DFT results

r2SCAN on HSE06 geometries run on monoclinic Ga₂O₃, Re at the Ga position (Re_Ga), charge +1, spin 3/2, on the Ga site with 6 O at a mean 2.00 Å, about Cs symmetry, nucleus: Ga with 6 O at 1.91 to 2.13 Å, 3.11 Å from the atom with the most spin, mean of 2 alike finished: e²qQ/h for ⁶⁹Ga = 10.2 MHz, site spin magnetisation (Voronoi-cell integration) = 0.012 electrons
PBEsol on HSE06 geometries run on hexagonal GaN, Mg–Mn defect pair (Mg_Ga–Mn_Ga), charge +1, spin 1, about Cs symmetry, nucleus: Ga with 4 N at 1.93 to 2.05 Å, 3.19 Å from the atom with the most spin finished: e²qQ/h for ⁶⁹Ga = 26.8 MHz, site spin magnetisation (Voronoi-cell integration) = 0.009 electrons